formula, symmetry, theory, polarisation reversal barrier [meV atom⁻¹]
triclinic Bi₈Fe₅Cr₃O₂₄, P1, "r²SCAN+U, an upper bound", 4.6
monoclinic Bi₂FeScO₆, P2₁, "r²SCAN+U, an upper bound", 13.2
Bi2MnTiO6, P21, "r²SCAN, an upper bound", 103.9
LiInSe2, Pna21, "r²SCAN+rVV10, an upper bound", 110.2